[HISS] undercoordinated Si atom with three C neighbours near the interface of 4H-SiC/SiO₂ on the polar faces of the 4H-SiC, 0.8 Å into the 4H-SiC from interface 1, the Si face, (0001), of 4H-SiC against SiO2, total charge +1, reaction: Si-H → bare Si + H in a nearby bond (remark: one path at one site in one model; an end point may not be fully relaxed; the same calculation in HSE06 missed its lab check): energy of the final state relative to the neutral passivated site alone and a hole at the valence edge of 4H-SiC = 1.88 eV